Computed values

crystal	theory	remark	interfacial work of separation [J/m2]
(42-61) twin boundary of TaN in its WC-type structure	DFT (r2SCAN)	not checked against measurements	3.63